Simulation summary

We ran r²SCAN on a Te_Se center in Pd5HgSe [P4/mmm] (1-in-4 replacement) and found that its ΔE_sub is -0.21 eV.

When a NbPtSi(0 0 1) slab [Pnma] (11.0 Å thick) is calculated with r²SCAN+rVV10, the workfunction is 4.56 eV.

We ran PBEsol on a Ga_Sn center (site 2 of 3) in MgLa2Sn8 [Cmmm] (1-in-24 replacement) and found that its density of states within about 0.4 eV of the Fermi energy is 0.542 states/eV per atom.

When Hg3ZnS4 [Cm] is calculated with MACE-MPA-0 (machine-learned potential), the bulk modulus K is 52 GPa.

We ran r²SCAN on a Pb_In center (site 5 of 6) in In8P5As3 [Cm] (1-in-16 replacement) and found that its calculated largest eigenvalue gap in the neighborhood of the Fermi level is 0.276 eV and its calculated energy of the lowest unoccupied state relative to the highest occupied state is 0.000 eV.

We ran r²SCAN on a neutral Ni_Co center in CoNi2Cu [P4/mmm] (32-atom supercell, referenced to the pure elements) and found that its formation energy is 0.06 eV.

When Zr substituting for Y in YGaF6 [Fm-3m] (1 in 8) is calculated with PBEsol (remark: doubtful: the moment doesn't fit the electron count, so bands are partly filled on this k-mesh), the calculated largest eigenvalue gap in the neighborhood of the Fermi level is 6.660 eV and the calculated energy of the lowest unoccupied state relative to the highest occupied state is 0.000 eV.

When an IrCo2NiGa4(10-10) slab [R-3m] (3.6 Å thick) is calculated with HSEsol, the workfunction is 4.36 eV.

When a 2D form of scandium bromide [R-3] (3-layer-thick film) is calculated with HSE12, the CBM depth below vacuum is 3.54 eV.

In the lab, CuGaTe2 (I-42d) shows a band gap of 1.23 eV (chalcopyrite). We ran HSE06 on chalcopyrite copper gallium telluride and found that its calculated largest eigenvalue gap in the neighborhood of the Fermi level is 1.386 eV and its calculated energy of the lowest unoccupied state relative to the highest occupied state is 1.386 eV.

We ran PBEsol on a dihafnium silicide(1 0 0) slab [I4/mcm] (13.0 Å thick) and found that its workfunction is 3.03 eV.

We ran r²SCAN on a Re_Ge center (site 1 of 2) in germanium [P43212] (1-in-48 replacement) and found that its total spin moment per cell is 1 μ_B and its largest single-site spin moment (m_max) is 0.738 μ_B.

We ran r²SCAN on a calcium zinc oxysulfide(11-20) slab [P63mc] (9.3 Å thick) and found that its CBM depth below vacuum is 1.99 eV.

We ran PBEsol on a dicopper tin trisulfide(1 0 0) slab [Cmc21] (5.7 Å thick) and found that its CBM depth below vacuum is 4.59 eV.

We ran PBEsol on MnAgZn [P4/nmm] and found that its density of states within about 0.2 eV of the Fermi energy is 0.550 states/eV per atom.

We ran r²SCAN+D3(BJ) on tetragonal bismuth oxychloride and found that its electron effective mass m* is 0.36 m_e.

When ScAuCuGa [F-43m] is calculated with r²SCAN+SOC, the density of states within about 0.2 eV of the Fermi energy is 0.350 states/eV per atom and the average electron speed at the Fermi level is 6.351 10⁵ m/s.

We ran PBEsol on Sc2GeO5 [I41/amd] and found that its orientationally averaged effective hole mass (harmonic average) is 0.736 m_e, its Hill shear modulus is 77.49 GPa, its VRH-averaged elastic modulus E is 200.1 GPa, its second-order elastic constant C11 is 320.9 GPa, its second-order elastic constant C12 is 117.4 GPa and its second-order elastic constant C13 is 106.0 GPa.

When a 2D form of lutetium oxybromide [R-3m] (1L nanosheet) is calculated with rVV10, the cleavage energy Ecl is 0.30 J m-2.

We ran TASK on a neutral Re-on-S antisite (site 4 of 4) in W2VReS8 [Imm2] (24-atom cell) (remark: doubtful) and found that its total spin moment per cell is 3 μ_B and its largest single-site spin moment (m_max) is 2.972 μ_B.

We ran r²SCAN+SOC on an Al_Ge center (site 6 of 7) in Sn8Ge7Si [P1] (1-in-14 replacement) (remark: doubtful: it includes the strain energy of another functional's geometry) and found that its ΔE_sub is -0.28 eV.

We ran HSE06 on a film with its surfaces parallel to the (110) planes of Y4AgAl3 (thickness of about 10 Å, with substitution of the outermost Al by Cd) and found that its workfunction is 3.56 eV.

We ran BEEF-vdW on a Sb_P center in U2PN2 [P-3m1] (1-in-6 replacement) (remark: doubtful: it includes the strain energy of another functional's geometry) and found that its ΔE_sub is 1.66 eV.

When a film with its surfaces parallel to the (100) planes of Ru3CoAl4 (thickness ≈ 8 Å, indexed as {110} in the underlying cubic cell, Si substituted for the outermost Al) is calculated with PBEsol, the workfunction is 4.92 eV.

We ran optPBE-vdW on a SrCuZn3(1 0 0) slab [Cmcm] (12.0 Å thick) and found that its density of states within about 0.2 eV of the Fermi energy is 0.634 states/eV per atom.

We ran rVV10 on a sheet of MgVI4 [P2/m] (1 layer) and found that its orientationally averaged effective hole mass (harmonic average) is 2.731 m_e and its largest single-site spin moment (m_max) is 2.745 μ_B.

When a sheet of MgB2F8 [C2/m] (2 layers) is calculated with HSE06+D3 (remark: doubtful), the cleavage energy Ecl is 0.25 J m-2.

We ran mBEEF on RbCaVCl6 [P312] and found that its total magnetic moment per atom is 0.22 Bohr magnetons per atom.

When a sheet of Ni2TeSe3 is calculated with r²SCAN, the density of states within about 0.4 eV of the Fermi energy is 0.430 states/eV per atom.

When BiGaSnTe [R3m] is calculated with OFR2 (remark: doubtful: it includes the strain energy of another functional's geometry), the formation energy from the elements is -0.11 eV/atom.

When a MgZr4Zn(1 1 0) slab [P4/mmm] (6.6 Å thick) is calculated with r²SCAN, the surface energy is 1.63 J m-2.

We ran r²SCAN on Sc3Te4 [Pbam] and found that its density of states within about 0.4 eV of the Fermi energy is 0.383 states/eV per atom.